DFT results

gas-phase reaction TaCl4(iPr-amd) → TaCl4 + iPr-amd, iPr-amd: N,N'-diisopropylacetamidinato / a collision-limit estimate on ωB97M-V//PBE0-D3(BJ) (remark: not checked against measurements) / upper limit of log10 k∞ (k∞ in s⁻¹) at 200 °C -21.0 / upper limit of log10 k∞ (k∞ in s⁻¹) at 300 °C -13.7 / upper limit of log10 k∞ (k∞ in s⁻¹) at 400 °C -8.5
gas-phase reaction BiH2(NEt2) → BiH2 + NEt2 / a collision-limit estimate on ωB97M-V//PBE0-D3(BJ) (remark: not checked against measurements) / upper limit of log10 k∞ (k∞ in s⁻¹) at 200 °C 1.8 / upper limit of log10 k∞ (k∞ in s⁻¹) at 300 °C 4.7 / upper limit of log10 k∞ (k∞ in s⁻¹) at 400 °C 6.7
gas-phase reaction GeMe3(NHMe) → GeMe3 + NHMe / a collision-limit estimate on CCSD(T)//PBE0-D3(BJ) (remark: not checked against measurements) / upper limit of log10 k∞ (k∞ in s⁻¹) at 200 °C -19.4 / upper limit of log10 k∞ (k∞ in s⁻¹) at 300 °C -12.8 / upper limit of log10 k∞ (k∞ in s⁻¹) at 400 °C -8.1
gas-phase reaction SnF2Cl2 → SnFCl2 + F / a collision-limit estimate on PBE0-D3(BJ) (remark: not checked against measurements) / upper limit of log10 k∞ (k∞ in s⁻¹) at 200 °C -30.2 / upper limit of log10 k∞ (k∞ in s⁻¹) at 300 °C -21.9 / upper limit of log10 k∞ (k∞ in s⁻¹) at 400 °C -16.1
gas-phase reaction AsH2(iBu) → AsH2 + iBu / a collision-limit estimate on ωB97M(2)//PBE0-D3(BJ) (remark: not checked against measurements) / upper limit of log10 k∞ (k∞ in s⁻¹) at 200 °C -10.0 / upper limit of log10 k∞ (k∞ in s⁻¹) at 300 °C -5.0 / upper limit of log10 k∞ (k∞ in s⁻¹) at 400 °C -1.4
gas-phase reaction CrO2(NEtMe)2 → CrO2(NEtMe) + NEtMe / a collision-limit estimate on ωB97M-V//PBE0-D3(BJ) (remark: not checked against measurements; unsure, as CCSD(T) disagrees) / upper limit of log10 k∞ (k∞ in s⁻¹) at 200 °C -2.2 / upper limit of log10 k∞ (k∞ in s⁻¹) at 300 °C 1.7 / upper limit of log10 k∞ (k∞ in s⁻¹) at 400 °C 4.5
gas-phase reaction Cr(CO)5(NCMe) → Cr(CO)5 + MeCN, NCMe: acetonitrile / a collision-limit estimate on PBE0-D3(BJ) (remark: not checked against measurements) / upper limit of log10 k∞ (k∞ in s⁻¹) at 200 °C 4.0 / upper limit of log10 k∞ (k∞ in s⁻¹) at 300 °C 6.6 / upper limit of log10 k∞ (k∞ in s⁻¹) at 400 °C 8.3
the gas-phase reaction Co(CO)2(NO)(PEt3) → Co(CO)2(NO) + PEt3 / a collision-limit estimate on ωB97M(2)//PBE0-D3(BJ) (remark: not checked against measurements; the functionals disagree widely; far from the other functionals) / upper limit of log10 k∞ (k∞ in s⁻¹) at 200 °C -14.5 / upper limit of log10 k∞ (k∞ in s⁻¹) at 300 °C -8.4 / upper limit of log10 k∞ (k∞ in s⁻¹) at 400 °C -4.2
gas-phase reaction IrCp(CO)(PMe3) → IrCp(PMe3) + CO / a collision-limit estimate on r2SCAN-D4//PBE0-D3(BJ) (remark: not checked against measurements) / upper limit of log10 k∞ (k∞ in s⁻¹) at 200 °C -17.0 / upper limit of log10 k∞ (k∞ in s⁻¹) at 300 °C -10.8 / upper limit of log10 k∞ (k∞ in s⁻¹) at 400 °C -6.5
gas-phase reaction Cu(hfac)(NCMe) → Cu(hfac) + MeCN, NCMe: acetonitrile, hfac: hexafluoroacetylacetonato / a collision-limit estimate on r2SCAN-D4//PBE0-D3(BJ) (remark: not checked against measurements) / upper limit of log10 k∞ (k∞ in s⁻¹) at 200 °C -1.7 / upper limit of log10 k∞ (k∞ in s⁻¹) at 300 °C 1.5 / upper limit of log10 k∞ (k∞ in s⁻¹) at 400 °C 3.7
gas-phase reaction Ni(hfac)2 → Ni(hfac) + hfac, hfac: hexafluoroacetylacetonato / a collision-limit estimate on ωB97M-V//PBE0-D3(BJ) (remark: not checked against measurements; a ground state's spin is unsure) / upper limit of log10 k∞ (k∞ in s⁻¹) at 200 °C -20.7 / upper limit of log10 k∞ (k∞ in s⁻¹) at 300 °C -13.4 / upper limit of log10 k∞ (k∞ in s⁻¹) at 400 °C -8.3
gas-phase reaction AlMe2Cl(PMe3) → AlMe2Cl + PMe3 / a collision-limit estimate on CCSD(T)//PBE0-D3(BJ) (remark: not checked against measurements) / upper limit of log10 k∞ (k∞ in s⁻¹) at 200 °C 7.2 / upper limit of log10 k∞ (k∞ in s⁻¹) at 300 °C 9.1 / upper limit of log10 k∞ (k∞ in s⁻¹) at 400 °C 10.4
gas-phase reaction AlH3(PH3) → AlH3 + PH3 / a collision-limit estimate on r2SCAN-D4//PBE0-D3(BJ) (remark: not checked against measurements) / upper limit of log10 k∞ (k∞ in s⁻¹) at 200 °C 9.0 / upper limit of log10 k∞ (k∞ in s⁻¹) at 300 °C 10.2 / upper limit of log10 k∞ (k∞ in s⁻¹) at 400 °C 11.0
gas-phase reaction SeCl(hmds) → SeCl + hmds, hmds: bis(trimethylsilyl)amido / a collision-limit estimate on ωB97M-V//PBE0-D3(BJ) (remark: not checked against measurements) / upper limit of log10 k∞ (k∞ in s⁻¹) at 200 °C -10.8 / upper limit of log10 k∞ (k∞ in s⁻¹) at 300 °C -5.6 / upper limit of log10 k∞ (k∞ in s⁻¹) at 400 °C -1.8
the gas-phase reaction CrBr4 → CrBr3 + Br / a collision-limit estimate on ωB97M(2)//PBE0-D3(BJ) (remark: not checked against measurements) / upper limit of log10 k∞ (k∞ in s⁻¹) at 200 °C -8.2 / upper limit of log10 k∞ (k∞ in s⁻¹) at 300 °C -3.7 / upper limit of log10 k∞ (k∞ in s⁻¹) at 400 °C -0.6
gas-phase reaction [AlH2(OH)]2 → 2 AlH2(OH) / a collision-limit estimate on CCSD(T)//PBE0-D3(BJ) (remark: not checked against measurements) / upper limit of log10 k∞ (k∞ in s⁻¹) at 200 °C -6.7 / upper limit of log10 k∞ (k∞ in s⁻¹) at 300 °C -2.2 / upper limit of log10 k∞ (k∞ in s⁻¹) at 400 °C 0.9